Calculated properties

rev-vdW-DF2 run on orthorhombic Na2GeBr2Cl2 (space group #65), +3% [010] uniaxial strain, lateral dimensions fixed finished: energy relative to the unstrained cell = 2.570 meV/atom, uniaxial stress, positive in tension = 0.976 GPa
r2SCAN run on orthorhombic NaLi5H4At2 (space group #21) finished: mean electronic relative permittivity = 4.247, long-wavelength refractive index (mean over directions) = 2.061
r2SCAN run on hexagonal HfTiB4 (space group #191) finished: elastic constant C33 = 464.9 GPa, elastic constant C44 = 265.8 GPa, Poisson's ratio (Hill average) = 0.124, longitudinal speed of sound in a polycrystal = 8.649 km/s, transverse speed of sound in a polycrystal = 5.665 km/s, elastic Debye temperature = 881.8 K
PBEsol run on PbGa2Te4 (space group Cccm) finished: volume = 30.9 Å³ per atom
HSE12 run on trigonal AlBP2 (space group #156), at 6 gigapascals finished: calculated smallest direct gap = 2.552 eV
HLE17 run on orthorhombic GaBPSb (space group #24) finished: hole mass (harmonic mean over directions) = 0.197 m_e
HSE06 run on monoclinic Y2PS (space group #12) finished: calculated band gap = 0.00 eV
HSE06 run on ZrMoCo4 (space group F-43m) (remark: doubtful: a missing or small moment may come from starting with too little spin, or none) finished: formation energy = 0.55 eV per atom